Compound	Space group	Theory	Density of states within about 0.2 eV of the Fermi energy [states/eV per atom]	Spin polarisation in the vicinity of the Fermi level [%]	Largest local spin magnetic moment μ$_{spin}$ [Bohr magnetons]
Ni$_{3}$Li intermetallic	I4/mmm, No. 139	r2SCAN	0.674	-66.69	0.574